Simulation summary

sodium thallium bromide (Na3Tl2Br5) (#12), (100) surface plane, 12.6-Å-thick slab
functional: PBEsol
ionization potential: 6.08 eV

LaH2Cl, ultrathin sheet
functional: r2SCAN+D3(BJ)
ionization potential: 6.47 eV